* C<sub>10</sub>H<sub>6</sub>N<sub>4</sub>O<sub>4</sub> (space group Fmmm, #69), at 0.5 gigapascals: PET-MAD-S 1.6+D3(BJ) (machine-learned potential) lowest optical phonon at the zone centre (negative if imaginary) 91.83 cm⁻¹
* Fe<sub>6</sub>InSi (space group R-3m, #166): DFT-LDA largest spin moment on one atom 2.480 μB
* Ni<sub>2</sub>CrS<sub>4</sub> (space group I-42m, #121): r2SCAN+rVV10 density of states within about 0.2 eV of the Fermi level 0.860 states/eV per atom
* Rb2SiSb2 (space group Ibam): HSE06 hybrid DFT bulk modulus 16 GPa
* Ca<sub>3</sub>Au<sub>2</sub>Zn<sub>2</sub>Sb<sub>4</sub> (space group P-3m1, #164), under biaxial strain of +1.2% in the (0001) plane: DFT (PBEsol) volume 25.1 Å³ per atom
* AuGaS<sub>2</sub> (space group I-42d, #122), in the unit cell of AgGaS<sub>2</sub>: DFT (PBEsol) calculated band gap 0.00 eV
* Heusler Mn<sub>2</sub>VAl: DFT (PBEsol) (remark: doubtful) energy of formation -0.32 eV per atom
* Ta<sub>2</sub>Co<sub>3</sub>Si (space group P6<sub>3</sub>/mmc, #194): rMS-RPBEl density of states within about 0.4 eV of the Fermi level 0.959 states/eV per atom
* NaAg<sub>3</sub>HfTe<sub>4</sub> (space group P-43m, #215): AM05 elastic constant C44 5.90 GPa, Poisson's ratio (Hill average) 0.382, longitudinal speed of sound in a polycrystal 2.571 km/s, transverse speed of sound in a polycrystal 1.122 km/s, elastic Debye temperature 119.2 K
* Sc<sub>5</sub>AlGaN<sub>7</sub> (space group R3m, #160), (0001)-plane biaxial strain: -1.5%, cell clamped out of plane: r2SCAN meta-GGA energy relative to the unstrained cell 9.221 meV/atom, mean in-plane stress, positive in tension -9.066 GPa
* CaZrSiGeO7 (space group P1), -1.6% biaxial strain in the (001) plane: HSEsol calculated band gap 6.38 eV
* ScRhH<sub>6</sub> (space group R-3m, #166): PET-OMat-S (machine-learned potential) volume 7.4 Å³ per atom